| crystal | case | method | remark | energy of mixing from PtTe2 and PtS2 as such sheets [meV/atom] |
|---|---|---|---|---|
| Pt4S3Te5 | 2D form | DFT-PBE | doubtful: the cell and its end members may not have kept one structure | 41.57 |